Computed values

With DFT-PBEsol, we obtain for Al on the Si site (Al$_\text{Si}$) in Ge$_{3}$Si$_{3}$N$_{8}$ (P-6) (1 of 6 replaced) a substitutional energy of 1.40 eV.